DFT results

interstitial H in amorphous In-Ga-Zn oxide (In:Ga:Zn = 2:1:1) (charge -1, as a hydroxyl whose O is bonded to Zn at 2.05 Å, Zn at 2.11 Å, In at 2.23 Å, with the next O 1.97 Å from H) was studied in r²SCAN (remark: a learned potential made the glass; this method's wavenumbers just missed their lab check), where its harmonic ν(O-H) equals 3541 cm^-1, its interatomic distance of the O–H bond equals 0.976 angstrom and its Bader charge on H equals 0.61 e. Within r2SCAN ΔSCF on r2SCAN+rVV10 geometries, a surface O atom (bonded to 3 Hf; 1.7 Å below the surface's top heavy atom; one of 6 alike) of hydroxyl-terminated monoclinic HfO$_{2}$ ($\bar{1}$11) (terminal OH: 2.3 nm⁻², bridging OH: 2.3 nm⁻², H$_{2}$O: 2.3 nm⁻²) (remark: its lab check passed, but had no case like this) is found to have a binding energy E$_{b}$ of the oxygen 1s level with respect to the vacuum level on a scale anchored to one measured peak of 534.41 eV, an O 1s chemical shift referenced to the substrate's own O 1s line of -0.33 eV, a ΔBE_initial(O 1s) vs. substrate peak of -0.33 eV and a final-state (screening) contribution to the O 1s binding energy shift from the substrate line of 0.00 eV. Hf$_{0.5}$Zr$_{0.5}$O$_{2}$ with the monoclinic P21/c structure and dual cation substitution by Y (12.5%) and Ta (12.5%) (stress-free, Hf$_{12}$Zr$_{12}$Y$_{4}$Ta$_{4}$O$_{64}$ SQS supercell, one configuration) was studied in DFT-LDA, where its orientationally averaged static dielectric constant, clamped cell equals 19.2, its minimum principal value of the static relative permittivity tensor at fixed strain equals 15.5, its intermediate principal static dielectric constant at constant strain equals 20.0 and its maximum principal value of the clamped static dielectric tensor (constant strain) equals 22.0. Within optB88-vdW//rev-vdW-DF2, SiF$_{4}$ on Si-terminated TaSi$_{2}$(10$\bar{1}$2) (remark: the same calculation in rev-vdW-DF2 missed its lab check) is found to have an energy of adsorption (negative = exothermic) of -0.30 eV and an energy of formation from HF(g), SiH$_{4}$(g) and H$_{2}$(g) of -5.66 eV. Within scalar-relativistic ωB97M-V, an isolated pair of neutral Li and Hg atoms (lowest electronic state found, classical scattering by the repulsive part of the potential, by centre-of-mass energy) (remark: not checked against measurements) is found to have a momentum-transfer cross section at 100 eV of 2.34 Å², a momentum-transfer cross section at 300 eV of 1.24 Å², a momentum-transfer cross section at 1000 eV of 0.553 Å² and a momentum-transfer cross section at 3000 eV of 0.234 Å². Ba$_{4}$Zr$_{3}$O$_{10}$ (Ruddlesden-Popper) (stress-free, space group Cmce, the ideal Ruddlesden-Popper cell's axes a ≤ b) was studied in DFT-LDA (remark: not checked against measurements; its symmetry isn't settled; one mode may be slightly unstable), where its average M–X–M angle between connected octahedra equals 172.9 degrees and its largest deviation of α, β or γ from 90° equals 0.2 degrees. An O atom (bonded to 1 In, 1 Ga and 1 Zn; 2.49 Å from the defect) at an O vacancy holding one H (charge +1; as H on metal; the missing O was bonded to 1 In, 1 Ga and 2 Zn; nearest metals Ga at 1.8 Å, Zn at 1.9 Å, In at 2.4 Å, Zn at 2.6 Å and Ga at 3.6 Å) in amorphous oxide with a metal composition of In:Ga:Zn = 1:3:2 was studied in r²SCAN (remark: not checked against measurements; a learned potential made the glass; without the cell's charged background, about 0.2 eV higher per unit of positive charge; with the core hole its sign may differ), where its O 1s BE shift (initial state only) vs. mean O BE of the defect-free film equals 0.03 eV and its initial-state O 1s core-level binding energy shift relative to the same atom in the defect-free structure equals 0.20 eV. A vacancy on O's site in monoclinic ZrO2 [P21/c] (threefold O site, charge +2, no free-carrier scattering, 1e20 defects/cm³, averaged over directions) was studied in HSE06 (partly with r2SCAN force constants) + T-matrix and Boltzmann transport (remark: the same calculation in r2SCAN missed its lab check on dopants that give free carriers; the defect's scattering is probably a little low; the host's anharmonic force constants fit less well than usual; a lower structure may have been missed; this charge state may not be the stable one), where its suppression of the phonon thermal conductivity at room temperature equals 14 % and its added lattice thermal resistivity Δ(1/κ$_{L}$) at room temperature equals 15 m K/kW. Within r²SCAN, interfacial Ta in the Mo(110)/Al$_{2}$O$_{3}$(0001) coincidence interface (alpha polymorph of Al$_{2}$O$_{3}$, Al-terminated) (areal solute density 1/0.77 nm⁻², commensurate 11:4 surface cells, θ = 7.1°, ε(Al$_{2}$O$_{3}$) = 2.4%, -3.9%) (remark: not checked against measurements; an idealized interface, with no sites tried inside the Al2O3; the cell's two interfaces act on each other across the thin layer) is found to have a surface segregation energy, substitutional solute in bulk Mo to the Mo fracture surface, negative if bound of 0.01 eV. Al_Mo defect 1.2 Å beneath the Si-terminated hexagonal MoSi$_{2}$(10$\bar{1}$1) surface (aluminum relaxes away from the ideal site) was studied in RPBE on rescaled rev-vdW-DF2 geometries (remark: the same calculation in rev-vdW-DF2 missed its lab check on pure metals), where its Al_Mo defect formation energy with chemical potentials from solid Al and solid Mo equals 1.57 eV and its E$_{segr}$ from a like site at 4.6 Å depth to this site (negative if exothermic) equals -1.29 eV. the BCl$_{3}$ + clean bixbyite In$_{2}$O$_{3}$(111) system (undissociated, 0.56 molecules/nm²) was studied in rev-vdW-DF2//r2SCAN+rVV10 (remark: not checked against measurements; at best metastable, as a reacted form is lower in r2SCAN+rVV10), where its adsorption energy, defined as E(adsorbate/surface) − E(surface) − E(free adsorbate) equals -2.16 eV. Within HSE, a vacancy of Si in α-quartz SiO2 [P3221] (charge -3, spin 1/2, about C1 symmetry, nucleus: Si with 4 O at 1.57 to 1.66 Å, 3.75 Å from the atom with the most spin) (remark: HSE06, which gave the structure, may spread the hole too far; the isotropic part lacks core polarization) is found to have an A$_{iso}$(²⁹Si) of -26.9 MHz and an axial component b of the ²⁹Si hyperfine tensor (A∥ = a + 2b) of -4.52 MHz. the reaction acac* + HCOOH* → Hacac* + HCOO* on Mo(110) (Hacac: acetylacetone (enol), acac: acetylacetonate) was studied in harmonic transition-state theory on rev-vdW-DF2 (remark: this method missed its lab check on barriers), where its log10(k$_{f}$/s⁻¹) at 200 °C, per site at unit coverages equals 8.7, its log10(k$_{f}$/s⁻¹) at 300 °C, per site at unit coverages equals 9.3, its log10(k$_{f}$/s⁻¹) at 400 °C, per site at unit coverages equals 9.7 and its log10 of the reverse rate coefficient in s⁻¹ per surface site at 300 °C, for unit coverages of the reacting species equals 10.5. Within ωB97X-D3(BJ), gaseous MoCp(allyl)(CO)2⁺ (doublet, cation of: (allyl)dicarbonyl(cyclopentadienyl)molybdenum) is found to have a Hirshfeld spin population on the allyl ligand of 0.08 and a Hirshfeld spin per CO of 0.09. A titanium dopant on a silicon site ($\mathrm{Ti_{Si}}$) in Si$_{2}$N$_{2}$O [Cmc2$_{1}$] (charge -2, spin 1, about C1 symmetry, nucleus: Si with 3 N at 1.64 to 1.76 Å and 1 O at 1.65 Å, 2.98 Å from the atom with the most spin, mean of 2 alike) was studied in PBEsol on HSE06 geometries (remark: this charge is never the stable one; the ground state is unsure; the isotropic part lacks core polarization), where its A$_{iso}$(²⁹Si) equals -13.0 MHz and its axial component b of the ²⁹Si hyperfine tensor (A∥ = a + 2b) equals 0.68 MHz. Within RPBE//rev-vdW-DF2, the conversion of adsorbed Mo(NH$_{2}$)(OH) to adsorbed Mo(H$_{2}$O)(NH) on Mo/N-terminated β-Mo$_{2}$N(001) (remark: this method puts whole depositions too far uphill; the program warned about an electronic state) is found to have a surface reaction energy ΔE, each adsorbate in its own cell of 1.50 eV.